First-principles data

According to DFT-PBEsol, the band of the rock of CH3 bonded to O (6 modes per cell) at the reacting site after the step O-H* + Si(nPr)(OMe)3 → O-Si(OMe)3* + C3H8 on SiO2(101) (α-cristobalite, 4.9 single silanols/nm²) (1.6 nm² supercell) (remark: such values missed their lab check in r2SCAN+rVV10; the product may have lower forms) has an intensity-weighted band centre (harmonic) of 1161 1/cm.